Simulation summary

Formula & System & Method & Remark & Result \\
\hline
trimethylsilylated α-cristobalite SiO₂(101) with 2.4 OSiMe3 and 2.4 OH per nm² & etch step (*O)Si(CH3)3 + HF(g) + NH3(g) → *OH + NH3(g) + SiF(CH3)3(g) (HF breaking the last Si-O back bond, with NH3 as the proton's relay), 1.63 nm² cell & ωB97M-V//r2SCAN+rVV10 with a CCSD(T) cluster correction & not checked against measurements; a proton is already shared or passed in the adsorbed state & E_ads of both molecules together before reaction (negative if bound) -1.28 eV \\
β-Si3N4(0001) with 6.0 Si-H and 6.0 NH per nm² & etch step (*N)2(*NH)SiH + HF(g) + NH3(g) → (*N)2(*NH)SiF + H2(g) + NH3(g) (HF replacing H, with NH3 as the proton's relay), 1.50 nm² cell & rev-vdW-DF2//r2SCAN+rVV10 & not checked against measurements & energy of co-adsorption of both molecules prior to reaction (exothermic negative) -1.12 eV; net energy change from isolated reactants to isolated products -1.49 eV; reaction energy ΔE_r (free reactants to adsorbed products, desorption excluded) -1.83 eV; ΔE_des for removal of both gas-phase products 0.34 eV \\